1. stannite Ag₂CdGeSe₄: MACE-MPA-0 (machine-learned potential) shear modulus (VRH average) 12.14 GPa, E_VRH 33.26 GPa, c11 51.71 GPa, c12 37.82 GPa, c13 37.25 GPa, c33 54.44 GPa
2. La₂CuAl [Pmm2, No. 25]: PET-OMat-S (machine-learned potential) shear modulus (VRH average) 22.73 GPa, E_VRH 57.73 GPa, polycrystalline Poisson's ratio ν (Hill average) 0.270, isotropic aggregate VP 3.446 km/s, S-wave velocity of the polycrystalline material 1.934 km/s, Debye temperature from elastic constants 218.7 K
3. Y6P3TeSe2 [C2/m]: PET-MAD-S 1.6 (machine-learned potential) shear modulus (VRH average) 41.90 GPa, E_VRH 103.5 GPa, polycrystalline Poisson's ratio ν (Hill average) 0.235, isotropic aggregate VP 4.848 km/s, S-wave velocity of the polycrystalline material 2.852 km/s, Debye temperature from elastic constants 324.0 K
4. K2VBr3F [Immm]: PET-OMat-S (machine-learned potential) (remark: not the ground state) shear modulus (VRH average) 12.31 GPa, E_VRH 31.49 GPa, polycrystalline Poisson's ratio ν (Hill average) 0.279, isotropic aggregate VP 3.509 km/s, S-wave velocity of the polycrystalline material 1.942 km/s, Debye temperature from elastic constants 211.6 K
5. CdAs₂PbO₆ [R3, No. 146]: PBEsol shear modulus (VRH average) 13.90 GPa, E_VRH 36.54 GPa, c11 80.26 GPa, c12 46.40 GPa, c13 9.48 GPa
6. CuInSiS₄ [I4̄, No. 82]: optB88-vdW shear modulus (VRH average) 20.07 GPa, E_VRH 52.31 GPa, c11 63.64 GPa, c12 25.62 GPa, c13 39.64 GPa
7. Ta2WVC4 [Pmm2]: SevenNet-l3i5 (machine-learned potential) shear modulus (VRH average) 154.3 GPa, E_VRH 383.3 GPa, polycrystalline Poisson's ratio ν (Hill average) 0.242, isotropic aggregate VP 6.027 km/s, S-wave velocity of the polycrystalline material 3.518 km/s, Debye temperature from elastic constants 526.7 K
8. CaNi₂Ga [R3̄m, No. 166]: PET-OMat-S (machine-learned potential) shear modulus (VRH average) 29.10 GPa, E_VRH 76.01 GPa, c11 162.7 GPa, c12 73.71 GPa, c13 21.69 GPa, c33 83.04 GPa
9. ordered Zr₀.₅Ti₀.₅ [P4/mmm, No. 123]: PET-OMAD-S (machine-learned potential) shear modulus (VRH average) 18.78 GPa, E_VRH 52.64 GPa, highest Gamma-point phonon wavenumber of the calculated cell 212.0 cm-1, enthalpy of mixing ΔH_mix with respect to pure Fm3̄m zirconium and Fm3̄m titanium 24.70 meV atom⁻¹, polycrystalline Poisson's ratio ν (Hill average) 0.401, isotropic aggregate VP 4.364 km/s
10. pyrite-type MgSe₂ [Pa3̄, No. 205]: PBEsol shear modulus (VRH average) 30.19 GPa, E_VRH 76.49 GPa, c11 97.68 GPa, c12 33.12 GPa, c44 28.87 GPa
11. BaZrN2 [P4/nmm]: r²SCAN shear modulus (VRH average) 42.27 GPa, E_VRH 112.2 GPa, c11 161.1 GPa, c12 119.0 GPa, c13 73.32 GPa
12. SiSeS [I212121]: PET-OMAD-S (machine-learned potential) shear modulus (VRH average) 18.23 GPa, E_VRH 43.90 GPa, highest Gamma-point phonon wavenumber of the calculated cell 521.5 cm-1, alloy formation enthalpy from the I4̄2d parent compounds SiS₂ and SiSe₂ 6.910 meV atom⁻¹, polycrystalline Poisson's ratio ν (Hill average) 0.204, isotropic aggregate VP 3.878 km/s
13. AgCuGa₂O₄ [P6̄m2, No. 187]: PBEsol+U shear modulus (VRH average) 51.76 GPa, E_VRH 140.0 GPa, c11 243.4 GPa, c12 88.55 GPa, c13 88.14 GPa
14. Y₄Te₃S₄ [C2/m, No. 12]: LDA shear modulus (VRH average) 29.39 GPa, E_VRH 76.13 GPa, polycrystalline Poisson's ratio ν (Hill average) 0.295, isotropic aggregate VP 4.467 km/s, S-wave velocity of the polycrystalline material 2.407 km/s
15. Ba₂ScZrO₆ [Fm3̄m, No. 225]: PET-OMAD-S (machine-learned potential) shear modulus (VRH average) 73.42 GPa, E_VRH 186.4 GPa, c11 264.4 GPa, c12 69.83 GPa, c44 60.75 GPa, polycrystalline Poisson's ratio ν (Hill average) 0.269
16. ordered Al₀.₇₅Ga₀.₂₅N [Cm, No. 8]: r²SCAN shear modulus (VRH average) 127.3 GPa, E_VRH 317.4 GPa, highest Gamma-point phonon wavenumber of the calculated cell 735.9 cm-1, alloy formation enthalpy from the P63mc parent compounds AlN and GaN 5.184 meV atom⁻¹, polycrystalline Poisson's ratio ν (Hill average) 0.246, empirically estimated Vickers hardness 19.23 GPa
17. NbRuCo₂ [P4/mmm, No. 123]: PET-OMat-S (machine-learned potential) shear modulus (VRH average) 114.4 GPa, E_VRH 293.4 GPa, c11 324.1 GPa, c12 202.1 GPa, c13 160.2 GPa, c33 327.2 GPa
18. Ba₃Ca₂As₄ [C2/m, No. 12]: PBEsol shear modulus (VRH average) 19.21 GPa, E_VRH 48.29 GPa, polycrystalline Poisson's ratio ν (Hill average) 0.257, isotropic aggregate VP 3.551 km/s, S-wave velocity of the polycrystalline material 2.030 km/s, Debye temperature from elastic constants 213.0 K
19. IrCu₂Al₄ [Cmmm, No. 65]: PET-OMat-S (machine-learned potential) shear modulus (VRH average) 80.32 GPa, E_VRH 200.3 GPa, polycrystalline Poisson's ratio ν (Hill average) 0.247, isotropic aggregate VP 5.874 km/s, S-wave velocity of the polycrystalline material 3.405 km/s, Debye temperature from elastic constants 460.0 K
20. NaTlSeTe [I2₁2₁2₁, No. 24]: SevenNet-0 (machine-learned potential) (remark: doubtful: it relaxed to a cell whose proportions differ from the given one's by over 8%) shear modulus (VRH average) 6.65 GPa, E_VRH 17.83 GPa, polycrystalline Poisson's ratio ν (Hill average) 0.340, isotropic aggregate VP 2.401 km/s, S-wave velocity of the polycrystalline material 1.183 km/s, Debye temperature from elastic constants 117.7 K
21. Sr₂EuAl [P4mm, No. 99]: SevenNet-0 (machine-learned potential) shear modulus (VRH average) 7.53 GPa, E_VRH 19.73 GPa, c11 25.92 GPa, c12 11.71 GPa, c13 13.75 GPa, c33 26.42 GPa
22. Ir₃Ni [R3̄m, No. 166]: r²SCAN (remark: doubtful) shear modulus (VRH average) 191.0 GPa, E_VRH 479.5 GPa, c11 627.9 GPa, c12 207.3 GPa, c13 170.8 GPa, c33 586.9 GPa
23. La₂Rh₃Ni [R3̄m, No. 166]: MACE-MPA-0 (machine-learned potential) shear modulus (VRH average) 32.88 GPa, E_VRH 90.53 GPa, c11 173.1 GPa, c12 99.24 GPa, c13 92.44 GPa, c33 185.2 GPa
24. Cs₂CaCdBr₆ [Fm3̄m, No. 225]: PET-MAD-S 1.6 (machine-learned potential) shear modulus (VRH average) 11.88 GPa, E_VRH 30.50 GPa, c11 41.86 GPa, c12 14.27 GPa, c44 10.76 GPa, polycrystalline Poisson's ratio ν (Hill average) 0.283
25. HfZrMoAu [P4mm]: SevenNet-0 (machine-learned potential) (remark: doubtful: it relaxed to a cell whose proportions differ from the given one's by over 8%) shear modulus (VRH average) 24.67 GPa, E_VRH 70.42 GPa, c11 204.2 GPa, c12 148.9 GPa, c13 142.9 GPa, c33 181.8 GPa
26. LaPtGa [P63/mmc]: SevenNet-l3i5 (machine-learned potential) shear modulus (VRH average) 14.71 GPa, E_VRH 41.59 GPa, c11 144.1 GPa, c12 120.0 GPa, c13 67.16 GPa, c33 64.38 GPa
27. Pb₄SnS₄Se [R3̄m, No. 166]: PBEsol shear modulus (VRH average) 32.53 GPa, E_VRH 82.31 GPa, c11 99.58 GPa, c12 30.08 GPa, c13 45.46 GPa, c33 84.17 GPa
28. Mg₂Y₃Lu [P4/mmm, No. 123]: MACE-MPA-0 (machine-learned potential) shear modulus (VRH average) 19.90 GPa, E_VRH 50.49 GPa, c11 58.99 GPa, c12 18.16 GPa, c13 33.21 GPa, c33 40.88 GPa
29. CaN₂Cl₂ [C2/m, No. 12]: rVV10 shear modulus (VRH average) 5.63 GPa, E_VRH 14.39 GPa, polycrystalline Poisson's ratio ν (Hill average) 0.278
30. NaGeSb [R3m, No. 160]: vdW-DF shear modulus (VRH average) 13.99 GPa, E_VRH 35.35 GPa, c11 55.12 GPa, c12 12.28 GPa, c13 15.56 GPa, c33 32.33 GPa
31. Zr₃Ta₂Al [Cmmm, No. 65]: PET-MAD-S 1.6 (machine-learned potential) shear modulus (VRH average) 41.95 GPa, E_VRH 110.8 GPa, highest Gamma-point phonon wavenumber of the calculated cell 294.7 cm-1, polycrystalline Poisson's ratio ν (Hill average) 0.320, isotropic aggregate VP 4.164 km/s, S-wave velocity of the polycrystalline material 2.142 km/s
32. TlCdRhI₆ [P312, No. 149]: PET-MAD-S 1.6 (machine-learned potential) shear modulus (VRH average) 5.95 GPa, E_VRH 15.66 GPa, c11 31.40 GPa, c12 16.67 GPa, c13 9.69 GPa, c33 12.43 GPa